Crystal, System, Method, Remark, Result
amorphous oxide of In and Ga in the atomic ratio 2:1, "In atom (with a share of the trapped electrons; neighbours O at 2.07, 2.17, 2.21 and 2.59 Å; nearest metal In at 2.76 Å; 4.67 Å from the defect) at interstitial H (charge -1; as a hydroxyl; nearest metals Ga at 2.5 Å, In at 2.5 Å, In at 2.9 Å, In at 2.9 Å and Ga at 2.9 Å)", r2SCAN ΔSCF, "not checked against measurements; a learned potential made the glass; metals trap two of the electrons, and in HSE06 such forms are almost never as stable as charge +1; includes a lasting rearrangement of the glass; without the cell's charged background, about 0.2 eV higher per unit of positive charge", ΔEB(In 3d) with respect to the pristine-film In average -0.39 eV
amorphous oxide of In and Ga in the atomic ratio 3:1, "In atom (neighbours O at 2.07, 2.15, 2.19, 2.29 and 2.32 Å; H at 1.86 Å; nearest metal In at 3.13 Å; 1.86 Å from the defect) at an O vacancy with one H 3.2 Å away (charge -1; as H on metal; the missing O was bonded to 4 In; the metals nearest to the vacant site are In at 1.8 Å, In at 1.8 Å, In at 2.4 Å, In at 3.8 Å and In at 3.8 Å)", LAK ΔSCF on r2SCAN geometries, "not checked against measurements; a learned potential made the glass; metals trap two of the electrons, and in HSE06 such forms are almost never as stable as charge +1; without the cell's charged background, about 0.2 eV higher per unit of positive charge", ΔEB(In 3d) with respect to the pristine-film In average -0.41 eV
amorphous In-Ga-Zn oxide (In:Ga:Zn = 2:1:3), "In atom (neighbours O at 2.10, 2.16, 2.19 and 2.20 Å; H at 1.80 Å; nearest metal Zn at 3.10 Å; 1.8 Å from the defect) at an O vacancy with one H 3.7 Å away (charge +1; as H on metal; the missing O was bonded to 3 In and 2 Zn; the metals nearest to the vacant site are Zn at 2.2 Å, In at 2.2 Å, In at 2.3 Å, In at 2.5 Å and Zn at 2.5 Å)", r2SCAN ΔSCF, "not checked against measurements; a learned potential made the glass; without the cell's charged background, about 0.2 eV higher per unit of positive charge", ΔEB(In 3d) with respect to the pristine-film In average 0.01 eV
amorphous indium gallium zinc oxide with an atomic ratio of In:Ga:Zn = 5:1:3, "In atom (neighbours O at 2.06, 2.11, 2.24, 2.26 and 2.44 Å; H at 1.86 Å; nearest metal Zn at 3.13 Å; 1.86 Å from the defect) at an O vacancy holding two H (charge +2; as one H on metal and a hydroxyl; the missing O was bonded to 2 In and 2 Zn; nearest metals In at 1.9 Å, Zn at 2.1 Å, Zn at 2.2 Å, In at 2.6 Å and Zn at 3.7 Å)", HSE06 ΔSCF on r2SCAN geometries, "not checked against measurements; a learned potential made the glass; without the cell's charged background, about 0.2 eV higher per unit of positive charge", ΔEB(In 3d) with respect to the pristine-film In average 0.18 eV
amorphous oxide of In and Zn in the atomic ratio 2:1, "In atom (with a share of the trapped electrons; neighbours O at 2.04, 2.19 and 2.51 Å; nearest metal In at 2.88 Å; 2.97 Å from the defect) at an O vacancy holding one H (charge -1; as H on metal; the missing O was bonded to 3 In; nearest metals In at 1.8 Å, In at 2.0 Å, In at 3.0 Å, In at 3.5 Å and Zn at 3.5 Å)", HSE06 ΔSCF on r2SCAN geometries, "not checked against measurements; a learned potential made the glass; it may ionize in a larger cell; metals trap two of the electrons, and in HSE06 such forms are almost never as stable as charge +1; includes a lasting rearrangement of the glass; without the cell's charged background, about 0.2 eV higher per unit of positive charge", ΔEB(In 3d) with respect to the pristine-film In average -0.55 eV
amorphous In-Ga-Zn oxide (In:Ga:Zn = 3:1:1), "In atom (with a share of the trapped electrons; neighbours O at 2.11, 2.27 and 2.28 Å; nearest metal In at 2.94 Å; 2.64 Å from the defect) at an O vacancy holding one H (charge -1; as H on metal; the missing O was bonded to 2 In and 2 Zn; nearest metals Zn at 1.7 Å, In at 2.2 Å, Zn at 2.3 Å, In at 2.6 Å and Zn at 3.7 Å)", LAK ΔSCF on r2SCAN geometries, "not checked against measurements; a learned potential made the glass; it may ionize in a larger cell; metals trap two of the electrons, and in HSE06 such forms are almost never as stable as charge +1; without the cell's charged background, about 0.2 eV higher per unit of positive charge", ΔEB(In 3d) with respect to the pristine-film In average -0.52 eV
amorphous indium gallium zinc oxide with an atomic ratio of In:Ga:Zn = 2:1:1, "In atom (with a share of the trapped electrons; neighbours O at 2.12, 2.16, 2.29 and 2.34 Å; nearest metal In at 3.02 Å; 2.07 Å from the defect) at an O vacancy holding one H (charge -1; as H on metal; the missing O was bonded to 2 In and 1 Ga; nearest metals In at 2.0 Å, In at 2.1 Å, Ga at 2.1 Å, Zn at 2.7 Å and Zn at 3.2 Å)", r2SCAN ΔSCF, "not checked against measurements; a learned potential made the glass; it may ionize in a larger cell; metals trap two of the electrons, and in HSE06 such forms are almost never as stable as charge +1; without the cell's charged background, about 0.2 eV higher per unit of positive charge", ΔEB(In 3d) with respect to the pristine-film In average -0.80 eV
InP, "beryllium-on-indium substitution adjacent to a phosphorus-on-indium antisite defect (BeIn–PIn), charge +1, atom: In with 4 P at 2.54 to 2.68 Å, 4.2 Å from the defect", PBEsol ΔSCF on r2SCAN geometries, "such values missed their lab check, which had only other elements; one k-point can split like atoms by about 0.3 eV", In 3d core-level shift relative to the perfect crystal 0.36 eV
amorphous oxide of In and Zn in the atomic ratio 1:3, "In atom (with a share of the trapped electrons; neighbours O at 2.20, 2.25, 2.26, 2.27 and 2.38 Å; nearest metal Zn at 2.72 Å; 2.13 Å from the defect) at an O vacancy with one H 3.5 Å away (charge -1; as H on metal; the missing O was bonded to 1 In and 3 Zn; the metals nearest to the vacant site are Zn at 1.5 Å, Zn at 2.0 Å, Zn at 2.1 Å, In at 2.1 Å and In at 3.5 Å)", r2SCAN ΔSCF, "not checked against measurements; a learned potential made the glass; it may ionize in a larger cell; metals trap two of the electrons, and in HSE06 such forms are almost never as stable as charge +1; without the cell's charged background, about 0.2 eV higher per unit of positive charge", ΔEB(In 3d) with respect to the pristine-film In average -0.35 eV